DFT results

Fm-3m Au(111) on Pm-3m Ti3AlN(111) | r2SCAN+rVV10 | work of separation: 4.12 J/m² | closest atomic contact across the interface: 2.69 Å | interfacial contact potential: 0.529 eV
LaScO3/LaYO3 on Ba0.5Pb0.5Zr0.25Sn0.75O3(001) | a dielectric-dependent hybrid + spin-orbit coupling (remark: this method failed a lab check: barrier for electrons) | conduction-band offset (LaYO3 minus LaScO3): 0.647 eV
Cmcm TiSi2(010) on P-421c Pd4Se(001) | r2SCAN+rVV10 | work of separation: 3.95 J/m² | closest atomic contact across the interface: 2.26 Å | interfacial contact potential: -0.523 eV
IrF3(10-14)/Ca3BiN(110) interface, coincidence cell 2 | r2SCAN+rVV10 | work of separation: 2.78 J/m² | closest atomic contact across the interface: 2.17 Å | interfacial dipole: 5.24 eV
F-43m GaAs(110) on Fm-3m BaO(100), fit 2 | r2SCAN+rVV10 | work of separation: 0.316 J/m² | closest atomic contact across the interface: 3.43 Å | interfacial dipole: 0.754 eV
monolayer InSe on Nb(100) | r2SCAN+rVV10 with HSE06 band edges (remark: the sheet didn't stay whole; this method failed a lab check: a barrier's change between two contacts, against spectra) | ΦBn: 0.935 eV | ΦBp: 1.48 eV
LiGa(111)/Sm2O2S(0001) interface | r2SCAN+rVV10 | closest atomic contact across the interface: 1.81 Å | interfacial dipole: 0.634 eV
trigonal GeO2(10-10)/WSe2(0001) heterojunction | r2SCAN+rVV10 with HSE06 band edges | valence-band offset (GeO2 minus WSe2): -4.09 eV | conduction-band offset (GeO2 minus WSe2): -0.0770 eV
NdGa2(10-11)/Ag2SeO4(011) interface | r2SCAN+rVV10 with HSE06 band edges (remark: this method failed a lab check: a barrier's change between two metals on one substrate; 4f levels left out) | ΦBn: -0.0474 eV | ΦBp: 2.08 eV
SrCl2(111)/Mg2Si(111) heterojunction | r2SCAN+rVV10 with HSE06 band edges | valence-band offset (SrCl2 minus Mg2Si): -4.60 eV | conduction-band offset (SrCl2 minus Mg2Si): 1.51 eV
Sc2Cu2Ba4O9 (Fmmm, No. 69) | TASK | theoretical bandgap energy: 0.90 eV
cubic CdS(110)/As2Te3(201) heterojunction | r2SCAN+rVV10 with HSE06 band edges | valence-band offset (CdS minus As2Te3): -1.13 eV | conduction-band offset (CdS minus As2Te3): 0.311 eV